Relaxed structures from a DFT study of CH2CHCH2 adsorbed on Si-terminated PtSi(011) (axes b < a < c) precovered with 12.7 Pt per nm²

They can include metastable forms and reference structures, such as a clean host or a free molecule. Learned potentials proposed many of the starting structures, and made any amorphous part.

A slab (Pt68Si48), relaxed in rev-vdW-DF2 with the first 48 atoms held:
116
Lattice="13.2958 0 0 -5.9615 11.8844 0 0 0 25" pbc="T T F"
Si 6.135 1.099 6
Si 12.101 1.52 6
Si 1.321 4.07 6
Si 7.286 4.491 6
Si -3.494 7.041 6
Si 2.472 7.462 6
Si 4.988 10.012 6
Si -2.342 10.433 6
Pt 3.877 0.831 6.859
Pt 8.06 2.352 6.859
Pt -0.938 3.802 6.859
Pt 3.245 5.323 6.859
Pt 7.544 6.773 6.859
Pt -1.569 8.294 6.859
Pt 2.729 9.744 6.859
Pt 6.912 11.265 6.859
Pt 10.164 0.376 7.21
Pt 1.167 1.826 7.21
Pt 5.35 3.347 7.21
Pt 9.648 4.797 7.21
Pt 0.535 6.318 7.21
Pt 4.834 7.768 7.21
Pt -4.279 9.289 7.21
Pt 0.019 10.739 7.21
Si 7.906 0.108 8.069
Si 10.422 2.658 8.069
Si 3.091 3.079 8.069
Si 5.607 5.629 8.069
Si -1.723 6.051 8.069
Si 0.793 8.601 8.069
Si 6.758 9.022 8.069
Si -4.021 11.572 8.069
Si 4.608 0.151 9.099
Si 7.124 2.701 9.099
Si -0.206 3.122 9.099
Si 2.31 5.672 9.099
Si 8.275 6.093 9.099
Si -2.505 8.643 9.099
Si 3.461 9.065 9.099
Si 5.977 11.615 9.099
Pt 0.567 0.984 9.958
Pt 4.866 2.433 9.958
Pt 9.049 3.955 9.958
Pt 0.051 5.405 9.958
Pt 4.234 6.926 9.958
Pt 8.533 8.376 9.958
Pt -0.58 9.897 9.958
Pt 3.719 11.347 9.958
Pt 11.16 1.972 10.235
Pt 2.152 3.435 10.243
Pt 6.348 4.95 10.224
Pt -2.656 6.414 10.237
Pt 1.526 7.909 10.228
Pt 5.821 9.377 10.248
Pt -3.283 10.89 10.24
Pt 6.971 0.465 10.259
Si -1.886 4.251 11.135
Si 6.578 7.22 11.146
Si 1.777 10.181 11.127
Si 2.919 1.278 11.164
Si 8.873 1.706 11.204
Si 4.029 4.697 11.183
Si -0.757 7.646 11.206
Si 7.719 10.63 11.185
Si 4.515 10.573 12.239
Si -0.392 1.274 12.349
Si 5.564 1.599 12.274
Si 0.742 4.627 12.299
Si 3.271 7.195 12.32
Si 9.21 7.568 12.261
Si -1.57 10.163 12.325
Si 8.053 4.187 12.353
Pt 1.618 2.458 12.844
Pt 5.651 3.899 12.783
Pt 10.044 5.396 12.794
Pt -3.966 9.836 12.844
Pt 10.483 0.972 12.86
Pt 0.859 6.919 12.862
Pt 5.275 8.373 12.856
Pt 0.46 11.295 12.857
Pt -1.206 3.414 13.238
Pt 7.288 6.363 13.228
Pt 2.591 9.374 13.187
Pt 3.651 0.417 13.253
Pt 7.819 2.016 13.33
Pt 3.052 5.071 13.341
Pt -1.761 8.03 13.342
Pt 6.77 11.009 13.335
Si 9.329 0.474 14.876
Si 4.637 3.578 14.867
Pt 8.52 4.433 14.89
Pt 0.062 1.666 14.998
Si -0.241 6.619 14.959
Pt 3.79 7.558 15.014
Si 8.579 9.357 15.031
Si 1.163 10.024 15.091
Pt -1.124 10.544 15.068
Si 2.309 0.929 15.295
Si 6.018 6.816 15.336
Si 10.843 3.651 15.418
Pt -2.489 6.032 15.42
Pt 6.202 9.223 15.534
Pt 2.357 3.351 15.564
Pt -0.191 4.327 15.597
Pt 11.454 0.008 15.693
Pt 7.095 0.464 15.666
Pt 4.559 1.383 15.665
Pt 8.315 7.116 15.655
Pt 3.417 10.141 15.715
Pt 1.837 6.101 15.944
Pt -2.714 8.661 15.99
Pt 6.561 3.214 16.135
Pt -5.129 11.272 16.211
Pt 9.247 2.261 16.306
Pt 4.581 5.317 16.341
Pt 0.118 8.403 16.348

A slab (Pt68Si48), relaxed in rev-vdW-DF2 with the first 48 atoms held:
116
Lattice="13.2958 0 0 -5.9615 11.8844 0 0 0 25" pbc="T T F"
Si 6.135 1.099 6
Si 12.101 1.52 6
Si 1.321 4.07 6
Si 7.286 4.491 6
Si -3.494 7.041 6
Si 2.472 7.462 6
Si 4.988 10.012 6
Si -2.342 10.433 6
Pt 3.877 0.831 6.859
Pt 8.06 2.352 6.859
Pt -0.938 3.802 6.859
Pt 3.245 5.323 6.859
Pt 7.544 6.773 6.859
Pt -1.569 8.294 6.859
Pt 2.729 9.744 6.859
Pt 6.912 11.265 6.859
Pt 10.164 0.376 7.21
Pt 1.167 1.826 7.21
Pt 5.35 3.347 7.21
Pt 9.648 4.797 7.21
Pt 0.535 6.318 7.21
Pt 4.834 7.768 7.21
Pt -4.279 9.289 7.21
Pt 0.019 10.739 7.21
Si 7.906 0.108 8.069
Si 10.422 2.658 8.069
Si 3.091 3.079 8.069
Si 5.607 5.629 8.069
Si -1.723 6.051 8.069
Si 0.793 8.601 8.069
Si 6.758 9.022 8.069
Si -4.021 11.572 8.069
Si 4.608 0.151 9.099
Si 7.124 2.701 9.099
Si -0.206 3.122 9.099
Si 2.31 5.672 9.099
Si 8.275 6.093 9.099
Si -2.505 8.643 9.099
Si 3.461 9.065 9.099
Si 5.977 11.615 9.099
Pt 0.567 0.984 9.958
Pt 4.866 2.433 9.958
Pt 9.049 3.955 9.958
Pt 0.051 5.405 9.958
Pt 4.234 6.926 9.958
Pt 8.533 8.376 9.958
Pt -0.58 9.897 9.958
Pt 3.719 11.347 9.958
Pt 6.979 0.47 10.233
Pt 2.164 3.441 10.232
Pt -2.651 6.413 10.231
Pt 5.831 9.383 10.232
Pt 11.15 1.973 10.263
Pt 6.336 4.943 10.262
Pt 1.521 7.914 10.263
Pt -3.294 10.886 10.264
Si 2.9 1.279 11.144
Si -1.915 4.25 11.144
Si 6.566 7.22 11.144
Si 1.752 10.192 11.143
Si 8.91 1.685 11.21
Si 4.095 4.656 11.209
Si -0.719 7.626 11.21
Si 7.763 10.599 11.21
Si 5.611 1.749 12.203
Si 0.796 4.72 12.203
Si 9.276 7.692 12.204
Si 4.462 10.663 12.204
Si -1.554 10.168 12.349
Si -0.407 1.255 12.352
Si 8.075 4.226 12.353
Si 3.26 7.198 12.351
Pt 1.572 2.486 12.809
Pt 10.054 5.457 12.808
Pt 5.238 8.427 12.809
Pt 0.422 11.397 12.809
Pt 10.524 1.103 12.985
Pt 5.71 4.074 12.983
Pt 0.896 7.045 12.985
Pt -3.919 10.017 12.987
Pt 3.68 0.557 13.25
Pt 7.347 6.499 13.25
Pt 2.532 9.471 13.249
Pt 7.803 2.018 13.273
Pt -1.135 3.529 13.25
Pt 2.989 4.99 13.274
Pt -1.826 7.962 13.273
Pt 6.655 10.932 13.273
Si 4.486 2.624 14.536
Si -0.327 5.593 14.538
Si 8.157 8.563 14.541
Si 3.341 11.536 14.54
Pt 0.062 1.293 14.883
Pt 8.544 4.264 14.882
Pt 3.732 7.234 14.883
Pt -1.083 10.207 14.885
Si 2.276 0.501 15.425
Si 10.758 3.472 15.433
Si 5.943 6.441 15.432
Si 1.128 9.414 15.428
Pt 2.333 2.904 15.515
Pt -2.48 5.873 15.513
Pt 6.003 8.846 15.511
Pt 1.187 11.82 15.511
Pt 9.272 1.739 15.687
Pt 6.533 2.671 15.674
Pt 4.457 4.708 15.689
Pt 1.721 5.642 15.675
Pt -0.356 7.679 15.687
Pt -3.092 8.61 15.676
Pt -5.17 10.652 15.686
Pt 5.388 11.581 15.675
Pt 4.53 0.75 15.95
Pt -0.282 3.72 15.952
Pt 8.197 6.689 15.952
Pt 3.382 9.661 15.95

A slab (C3H5Pt68Si48), relaxed in rev-vdW-DF2 with the first 48 atoms held:
124
Lattice="13.2958 0 0 -5.9615 11.8844 0 0 0 25" pbc="T T F"
Si 6.135 1.099 6
Si 12.101 1.52 6
Si 1.321 4.07 6
Si 7.286 4.491 6
Si -3.494 7.041 6
Si 2.472 7.462 6
Si 4.988 10.012 6
Si -2.342 10.433 6
Pt 3.877 0.831 6.859
Pt 8.06 2.352 6.859
Pt -0.938 3.802 6.859
Pt 3.245 5.323 6.859
Pt 7.544 6.773 6.859
Pt -1.569 8.294 6.859
Pt 2.729 9.744 6.859
Pt 6.912 11.265 6.859
Pt 10.164 0.376 7.21
Pt 1.167 1.826 7.21
Pt 5.35 3.347 7.21
Pt 9.648 4.797 7.21
Pt 0.535 6.318 7.21
Pt 4.834 7.768 7.21
Pt -4.279 9.289 7.21
Pt 0.019 10.739 7.21
Si 7.906 0.108 8.069
Si 10.422 2.658 8.069
Si 3.091 3.079 8.069
Si 5.607 5.629 8.069
Si -1.723 6.051 8.069
Si 0.793 8.601 8.069
Si 6.758 9.022 8.069
Si -4.021 11.572 8.069
Si 4.608 0.151 9.099
Si 7.124 2.701 9.099
Si -0.206 3.122 9.099
Si 2.31 5.672 9.099
Si 8.275 6.093 9.099
Si -2.505 8.643 9.099
Si 3.461 9.065 9.099
Si 5.977 11.615 9.099
Pt 0.567 0.984 9.958
Pt 4.866 2.433 9.958
Pt 9.049 3.955 9.958
Pt 0.051 5.405 9.958
Pt 4.234 6.926 9.958
Pt 8.533 8.376 9.958
Pt -0.58 9.897 9.958
Pt 3.719 11.347 9.958
Pt 2.152 3.429 10.241
Pt 6.351 4.947 10.226
Pt -2.659 6.417 10.236
Pt 1.535 7.928 10.248
Pt 5.823 9.38 10.249
Pt -3.284 10.889 10.236
Pt 6.971 0.471 10.255
Pt 11.153 1.968 10.252
Si -1.899 4.259 11.117
Si 6.584 7.222 11.143
Si 1.779 10.198 11.134
Si 2.921 1.272 11.164
Si 8.881 1.697 11.217
Si 4.039 4.687 11.175
Si -0.762 7.655 11.205
Si 7.712 10.638 11.194
Si 5.563 1.599 12.271
Si 8.053 4.191 12.334
Si 0.729 4.616 12.293
Si 3.265 7.164 12.328
Si 9.205 7.566 12.255
Si -1.574 10.156 12.321
Si 4.495 10.566 12.252
Si -0.397 1.263 12.357
Pt 1.617 2.443 12.841
Pt 5.654 3.892 12.793
Pt 10.038 5.402 12.801
Pt 0.853 6.907 12.849
Pt 5.266 8.37 12.844
Pt -3.969 9.832 12.825
Pt 0.448 11.298 12.846
Pt 10.485 0.953 12.915
Pt -1.216 3.429 13.205
Pt 7.29 6.354 13.221
Pt 2.564 9.349 13.207
Pt 3.651 0.413 13.258
Pt 7.829 2.034 13.339
Pt 3.03 5.019 13.317
Pt -1.766 8.027 13.346
Pt 6.758 11.001 13.353
Si 9.197 0.379 14.826
Si 4.615 3.533 14.86
Pt 8.55 4.407 14.908
Si -0.221 6.614 14.947
Pt 3.717 7.436 14.909
Pt -0.011 1.671 14.963
Si 8.544 9.335 14.992
Si 1.165 9.996 15.098
Pt -1.132 10.532 15.063
Si 2.231 0.957 15.257
Si 10.829 3.694 15.328
Si 5.982 6.779 15.301
Pt -2.487 6.08 15.439
Pt 6.198 9.177 15.495
Pt 6.993 0.465 15.584
Pt 2.324 3.371 15.58
Pt -0.21 4.338 15.601
Pt 4.465 1.368 15.707
Pt 8.288 7.099 15.656
Pt 3.488 10.041 15.747
Pt 11.35 0.078 15.783
Pt -2.763 8.7 15.993
Pt 6.566 3.174 16.093
Pt 1.789 6.118 16.077
Pt -5.195 11.268 16.131
Pt 9.353 2.19 16.305
Pt 4.544 5.275 16.325
Pt 0.078 8.4 16.352
C 3.929 10.552 17.771
C 4.738 11.785 17.835
C 10.048 1.201 18.069
H 4.45 9.666 18.158
H 2.914 10.652 18.181
H 5.734 11.67 18.289
H 9.066 1.121 18.567
H 10.705 1.933 18.555

A slab (C3H5Pt68Si48), relaxed in rev-vdW-DF2 with the first 48 atoms held:
124
Lattice="13.2958 0 0 -5.9615 11.8844 0 0 0 25" pbc="T T F"
Si 6.135 1.099 6
Si 12.101 1.52 6
Si 1.321 4.07 6
Si 7.286 4.491 6
Si -3.494 7.041 6
Si 2.472 7.462 6
Si 4.988 10.012 6
Si -2.342 10.433 6
Pt 3.877 0.831 6.859
Pt 8.06 2.352 6.859
Pt -0.938 3.802 6.859
Pt 3.245 5.323 6.859
Pt 7.544 6.773 6.859
Pt -1.569 8.294 6.859
Pt 2.729 9.744 6.859
Pt 6.912 11.265 6.859
Pt 10.164 0.376 7.21
Pt 1.167 1.826 7.21
Pt 5.35 3.347 7.21
Pt 9.648 4.797 7.21
Pt 0.535 6.318 7.21
Pt 4.834 7.768 7.21
Pt -4.279 9.289 7.21
Pt 0.019 10.739 7.21
Si 7.906 0.108 8.069
Si 10.422 2.658 8.069
Si 3.091 3.079 8.069
Si 5.607 5.629 8.069
Si -1.723 6.051 8.069
Si 0.793 8.601 8.069
Si 6.758 9.022 8.069
Si -4.021 11.572 8.069
Si 4.608 0.151 9.099
Si 7.124 2.701 9.099
Si -0.206 3.122 9.099
Si 2.31 5.672 9.099
Si 8.275 6.093 9.099
Si -2.505 8.643 9.099
Si 3.461 9.065 9.099
Si 5.977 11.615 9.099
Pt 0.567 0.984 9.958
Pt 4.866 2.433 9.958
Pt 9.049 3.955 9.958
Pt 0.051 5.405 9.958
Pt 4.234 6.926 9.958
Pt 8.533 8.376 9.958
Pt -0.58 9.897 9.958
Pt 3.719 11.347 9.958
Pt 2.161 3.443 10.244
Pt 6.359 4.946 10.238
Pt -2.654 6.395 10.241
Pt 1.513 7.907 10.245
Pt 5.82 9.368 10.241
Pt -3.286 10.882 10.24
Pt 6.972 0.482 10.256
Pt 11.154 1.982 10.265
Si 2.914 1.281 11.131
Si 1.752 10.197 11.112
Si 8.864 1.714 11.231
Si -1.907 4.251 11.195
Si 4.09 4.666 11.176
Si 6.6 7.213 11.172
Si -0.763 7.641 11.203
Si 7.704 10.64 11.188
Si 0.841 4.666 12.196
Si 5.623 1.657 12.265
Si 8.114 4.247 12.322
Si 3.257 7.179 12.331
Si 9.196 7.617 12.281
Si -1.584 10.175 12.309
Si 4.43 10.555 12.252
Si -0.449 1.331 12.354
Pt 1.615 2.458 12.826
Pt 5.26 8.371 12.825
Pt 0.435 11.345 12.83
Pt 10.448 0.944 12.899
Pt 5.707 3.929 12.858
Pt 10.077 5.462 12.888
Pt 0.826 6.948 12.917
Pt -4.008 9.911 12.869
Pt 3.675 0.455 13.194
Pt 2.495 9.359 13.17
Pt -1.026 3.674 13.331
Pt 3.071 5.008 13.292
Pt 7.301 6.352 13.282
Pt -1.847 8.025 13.291
Pt 6.682 11.021 13.316
Pt 7.93 2.137 13.412
Si -0.643 5.814 14.555
Pt 0.056 1.57 14.908
Pt 3.576 7.47 14.893
Si 8.157 9.465 14.892
Pt -1.176 10.44 14.916
Si 4.743 3.424 14.955
Si 9.327 0.552 15.116
Pt 8.638 4.571 15.102
Si 2.301 0.838 15.21
Pt 10.536 2.544 15.217
Si 1.102 9.675 15.245
Si 5.845 6.711 15.316
Pt 7.086 0.18 15.508
Pt 2.44 3.234 15.513
Pt 1.541 5.829 15.512
Pt 5.89 9.125 15.498
Pt -2.665 6.483 15.636
Pt 3.369 10.137 15.634
Pt 4.565 1.197 15.68
Pt 8.075 7.266 15.738
Pt -0.371 7.964 15.695
Pt 5.533 11.801 15.798
Pt 6.772 2.878 15.863
Pt -3.139 9.129 16.041
Pt -0.454 3.963 16.106
Pt 4.292 5.265 16.236
Pt -5.017 11.248 16.323
Si 10.435 4.382 16.644
C 0.09 4.427 18.22
C -1.045 3.61 18.319
H -0.909 2.528 18.406
H 1.081 3.996 18.379
H 0.004 5.503 18.387
C 10.851 4.133 18.491
H 10.181 3.407 18.97
H -2.48 5.094 19.024

A slab (C3H5Pt68Si48), relaxed in rev-vdW-DF2 with the first 48 atoms held:
124
Lattice="13.2958 0 0 -5.9615 11.8844 0 0 0 25" pbc="T T F"
Si 6.135 1.099 6
Si 12.101 1.52 6
Si 1.321 4.07 6
Si 7.286 4.491 6
Si -3.494 7.041 6
Si 2.472 7.462 6
Si 4.988 10.012 6
Si -2.342 10.433 6
Pt 3.877 0.831 6.859
Pt 8.06 2.352 6.859
Pt -0.938 3.802 6.859
Pt 3.245 5.323 6.859
Pt 7.544 6.773 6.859
Pt -1.569 8.294 6.859
Pt 2.729 9.744 6.859
Pt 6.912 11.265 6.859
Pt 10.164 0.376 7.21
Pt 1.167 1.826 7.21
Pt 5.35 3.347 7.21
Pt 9.648 4.797 7.21
Pt 0.535 6.318 7.21
Pt 4.834 7.768 7.21
Pt -4.279 9.289 7.21
Pt 0.019 10.739 7.21
Si 7.906 0.108 8.069
Si 10.422 2.658 8.069
Si 3.091 3.079 8.069
Si 5.607 5.629 8.069
Si -1.723 6.051 8.069
Si 0.793 8.601 8.069
Si 6.758 9.022 8.069
Si -4.021 11.572 8.069
Si 4.608 0.151 9.099
Si 7.124 2.701 9.099
Si -0.206 3.122 9.099
Si 2.31 5.672 9.099
Si 8.275 6.093 9.099
Si -2.505 8.643 9.099
Si 3.461 9.065 9.099
Si 5.977 11.615 9.099
Pt 0.567 0.984 9.958
Pt 4.866 2.433 9.958
Pt 9.049 3.955 9.958
Pt 0.051 5.405 9.958
Pt 4.234 6.926 9.958
Pt 8.533 8.376 9.958
Pt -0.58 9.897 9.958
Pt 3.719 11.347 9.958
Pt 11.159 1.975 10.229
Pt 2.147 3.447 10.24
Pt 6.35 4.947 10.218
Pt 5.82 9.382 10.238
Pt -3.279 10.892 10.224
Pt 6.974 0.462 10.253
Pt -2.648 6.415 10.256
Pt 1.523 7.906 10.255
Si 2.913 1.29 11.124
Si -1.897 4.245 11.146
Si 6.587 7.223 11.131
Si 1.764 10.185 11.148
Si 8.861 1.714 11.199
Si 4.041 4.696 11.177
Si -0.736 7.626 11.241
Si 7.713 10.629 11.187
Si -0.402 1.24 12.342
Si 5.576 1.613 12.257
Si 8.073 4.195 12.349
Si 0.742 4.625 12.295
Si 3.255 7.183 12.35
Si 9.244 7.558 12.273
Si -1.55 10.129 12.33
Si 4.421 10.546 12.259
Pt 10.477 0.942 12.83
Pt 1.593 2.447 12.824
Pt 5.663 3.904 12.785
Pt 10.072 5.38 12.839
Pt 5.263 8.377 12.819
Pt -3.956 9.846 12.8
Pt 0.863 6.889 12.949
Pt 0.448 11.329 12.856
Pt 3.636 0.421 13.189
Pt -1.181 3.379 13.226
Pt 7.302 6.369 13.209
Pt 2.509 9.351 13.226
Pt 7.851 2.047 13.336
Pt 6.723 10.981 13.337
Pt 3.062 5.033 13.358
Pt -1.767 7.983 13.365
Si 4.627 3.469 14.838
Si 9.5 0.498 14.93
Pt 8.465 4.541 14.95
Si 8.319 9.471 14.881
Pt -1.183 10.419 14.892
Pt 0.087 1.547 14.983
Pt 3.777 7.496 14.96
Si -0.256 6.604 15.051
Si 1.11 9.939 15.235
Si 2.355 0.838 15.255
Si 10.747 3.857 15.28
Si 6.023 6.751 15.304
Pt 2.343 3.241 15.514
Pt 6.04 9.163 15.52
Pt 7.212 0.4 15.618
Pt 4.631 1.268 15.61
Pt -0.256 4.27 15.592
Pt -2.518 6.244 15.561
Pt 8.275 7.244 15.63
Pt 3.413 10.145 15.674
Pt 1.859 5.956 15.906
Pt 5.576 11.819 15.893
Pt 6.569 3.151 16.091
Pt -3.051 9.044 16.144
Pt 9.289 2.343 16.257
Pt 4.621 5.235 16.289
Pt -4.948 11.218 16.348
Pt -0.32 8.469 16.479
C 1.586 6.148 17.974
C 1.116 7.517 18.202
H 0.874 5.379 18.299
H 1.88 8.298 18.257
H 2.582 5.97 18.404
C -0.204 7.837 18.558
H -0.92 7.032 18.744
H -0.406 8.785 19.066

A slab (C3H5Pt68Si48), relaxed in rev-vdW-DF2 with the first 48 atoms held:
124
Lattice="13.2958 0 0 -5.9615 11.8844 0 0 0 25" pbc="T T F"
Si 6.135 1.099 6
Si 12.101 1.52 6
Si 1.321 4.07 6
Si 7.286 4.491 6
Si -3.494 7.041 6
Si 2.472 7.462 6
Si 4.988 10.012 6
Si -2.342 10.433 6
Pt 3.877 0.831 6.859
Pt 8.06 2.352 6.859
Pt -0.938 3.802 6.859
Pt 3.245 5.323 6.859
Pt 7.544 6.773 6.859
Pt -1.569 8.294 6.859
Pt 2.729 9.744 6.859
Pt 6.912 11.265 6.859
Pt 10.164 0.376 7.21
Pt 1.167 1.826 7.21
Pt 5.35 3.347 7.21
Pt 9.648 4.797 7.21
Pt 0.535 6.318 7.21
Pt 4.834 7.768 7.21
Pt -4.279 9.289 7.21
Pt 0.019 10.739 7.21
Si 7.906 0.108 8.069
Si 10.422 2.658 8.069
Si 3.091 3.079 8.069
Si 5.607 5.629 8.069
Si -1.723 6.051 8.069
Si 0.793 8.601 8.069
Si 6.758 9.022 8.069
Si -4.021 11.572 8.069
Si 4.608 0.151 9.099
Si 7.124 2.701 9.099
Si -0.206 3.122 9.099
Si 2.31 5.672 9.099
Si 8.275 6.093 9.099
Si -2.505 8.643 9.099
Si 3.461 9.065 9.099
Si 5.977 11.615 9.099
Pt 0.567 0.984 9.958
Pt 4.866 2.433 9.958
Pt 9.049 3.955 9.958
Pt 0.051 5.405 9.958
Pt 4.234 6.926 9.958
Pt 8.533 8.376 9.958
Pt -0.58 9.897 9.958
Pt 3.719 11.347 9.958
Pt 6.978 0.466 10.249
Pt 11.146 1.968 10.248
Pt 2.15 3.43 10.245
Pt 6.346 4.947 10.228
Pt -2.658 6.423 10.235
Pt 5.825 9.376 10.243
Pt -3.278 10.889 10.239
Pt 1.535 7.931 10.255
Si -1.898 4.262 11.095
Si 6.575 7.219 11.148
Si 2.908 1.276 11.167
Si 8.879 1.699 11.22
Si 4.03 4.701 11.182
Si -0.751 7.649 11.215
Si 1.787 10.19 11.164
Si 7.727 10.625 11.182
Si 4.538 10.584 12.205
Si 5.529 1.612 12.253
Si 8.047 4.183 12.336
Si 0.758 4.656 12.294
Si 9.185 7.545 12.254
Si -1.569 10.136 12.334
Si -0.374 1.23 12.352
Si 3.259 7.212 12.357
Pt 5.637 3.897 12.799
Pt 10.051 5.397 12.788
Pt 5.26 8.393 12.843
Pt -3.96 9.802 12.824
Pt 0.42 11.337 12.826
Pt 10.506 0.977 12.915
Pt 1.611 2.449 12.854
Pt 0.88 6.959 12.885
Pt 3.623 0.389 13.25
Pt -1.176 3.421 13.154
Pt 7.266 6.34 13.225
Pt 7.817 2.018 13.341
Pt 3.026 5.036 13.329
Pt 2.575 9.497 13.318
Pt 6.774 10.955 13.341
Pt -1.768 7.996 13.353
Si 3.108 11.76 14.517
Si 4.577 3.441 14.838
Pt -0.085 1.605 14.931
Pt 8.531 4.393 14.88
Si -0.245 6.563 14.94
Pt 3.738 7.416 14.908
Si 8.535 9.294 14.988
Pt -1.118 10.425 14.999
Si 10.826 3.625 15.25
Si 2.179 0.909 15.262
Si 1.154 9.86 15.291
Pt -2.496 6.01 15.444
Si 5.985 6.688 15.352
Pt 6.996 0.371 15.544
Pt 6.196 9.096 15.487
Pt 2.306 3.304 15.587
Pt -0.213 4.282 15.579
Pt 5.269 11.839 15.64
Pt 4.442 1.269 15.698
Pt 8.286 7.044 15.658
Pt 9.322 1.954 15.865
Pt 6.555 3.072 15.994
Pt -2.789 8.635 16.003
Pt 3.453 9.866 16.004
Pt 1.772 6.085 16.056
Pt -5.278 11.222 16.107
Pt 4.481 5.201 16.285
Pt -0.022 8.279 16.444
C 10.659 0.039 17.726
C 9.907 1.308 17.812
C 3.994 10.634 17.904
H 11.683 0.076 18.128
H 10.495 2.13 18.234
H 8.919 1.214 18.288
H 4.619 9.854 18.356
H 3.012 10.72 18.394

A slab (C3H5Pt68Si48), relaxed in rev-vdW-DF2 with the first 48 atoms held:
124
Lattice="13.2958 0 0 -5.9615 11.8844 0 0 0 25" pbc="T T F"
Si 6.135 1.099 6
Si 12.101 1.52 6
Si 1.321 4.07 6
Si 7.286 4.491 6
Si -3.494 7.041 6
Si 2.472 7.462 6
Si 4.988 10.012 6
Si -2.342 10.433 6
Pt 3.877 0.831 6.859
Pt 8.06 2.352 6.859
Pt -0.938 3.802 6.859
Pt 3.245 5.323 6.859
Pt 7.544 6.773 6.859
Pt -1.569 8.294 6.859
Pt 2.729 9.744 6.859
Pt 6.912 11.265 6.859
Pt 10.164 0.376 7.21
Pt 1.167 1.826 7.21
Pt 5.35 3.347 7.21
Pt 9.648 4.797 7.21
Pt 0.535 6.318 7.21
Pt 4.834 7.768 7.21
Pt -4.279 9.289 7.21
Pt 0.019 10.739 7.21
Si 7.906 0.108 8.069
Si 10.422 2.658 8.069
Si 3.091 3.079 8.069
Si 5.607 5.629 8.069
Si -1.723 6.051 8.069
Si 0.793 8.601 8.069
Si 6.758 9.022 8.069
Si -4.021 11.572 8.069
Si 4.608 0.151 9.099
Si 7.124 2.701 9.099
Si -0.206 3.122 9.099
Si 2.31 5.672 9.099
Si 8.275 6.093 9.099
Si -2.505 8.643 9.099
Si 3.461 9.065 9.099
Si 5.977 11.615 9.099
Pt 0.567 0.984 9.958
Pt 4.866 2.433 9.958
Pt 9.049 3.955 9.958
Pt 0.051 5.405 9.958
Pt 4.234 6.926 9.958
Pt 8.533 8.376 9.958
Pt -0.58 9.897 9.958
Pt 3.719 11.347 9.958
Pt 6.965 0.467 10.232
Pt 11.159 1.977 10.228
Pt 2.159 3.459 10.238
Pt 6.334 4.927 10.23
Pt 5.824 9.379 10.248
Pt -3.281 10.885 10.229
Pt -2.647 6.415 10.258
Pt 1.522 7.912 10.259
Si 2.92 1.289 11.119
Si -1.899 4.247 11.14
Si 6.601 7.202 11.109
Si 8.841 1.721 11.183
Si 4.053 4.687 11.236
Si -0.744 7.647 11.234
Si 1.761 10.198 11.152
Si 7.725 10.616 11.189
Si 9.35 7.594 12.239
Si -0.444 1.195 12.348
Si 5.518 1.675 12.302
Si 8.073 4.205 12.31
Si 0.709 4.624 12.28
Si 3.245 7.171 12.343
Si -1.546 10.19 12.342
Si 4.386 10.501 12.271
Pt 10.455 0.917 12.79
Pt 1.53 2.432 12.769
Pt 10.081 5.381 12.846
Pt 5.286 8.315 12.819
Pt -3.966 9.877 12.847
Pt 0.455 11.4 12.824
Pt 5.658 3.957 12.888
Pt 0.854 6.883 12.943
Pt 3.57 0.443 13.217
Pt -1.207 3.378 13.225
Pt 7.424 6.391 13.167
Pt 2.47 9.333 13.234
Pt 7.851 2.087 13.337
Pt 6.657 10.897 13.303
Pt 3.018 5.058 13.42
Pt -1.707 8.055 13.375
Si 9.433 0.568 14.865
Pt 0.001 1.4 14.853
Si 8.182 9.35 14.854
Pt -1.106 10.54 14.944
Si 4.508 3.631 14.973
Pt 8.592 4.563 14.998
Si 5.982 7.066 15.032
Pt 3.687 7.513 14.982
Si 0.078 6.372 15.118
Si 10.816 3.814 15.322
Si 1.132 9.816 15.275
Si 2.353 0.614 15.421
Pt 2.276 2.982 15.381
Pt 7.15 0.348 15.549
Pt -2.301 6.223 15.525
Pt 4.605 1.323 15.579
Pt -0.169 4.119 15.632
Pt 5.93 9.367 15.641
Pt 8.224 7.143 15.713
Pt -3.013 8.905 15.749
Pt 3.388 10.252 15.66
Pt 6.629 3.095 15.897
Pt 11.349 0.206 16.142
Pt 2.149 5.618 16.11
Pt 9.368 2.321 16.322
Pt 5.052 5.408 16.317
Pt -0.327 8.311 16.303
Pt -5.216 11.125 16.296
C 1.798 6.888 18.02
H 2.713 7.49 18.033
C 0.533 7.628 18.109
C 1.904 5.494 18.244
H 1.014 4.933 18.54
H -0.279 7.017 18.534
H 2.856 5.077 18.584
H 0.66 8.565 18.673
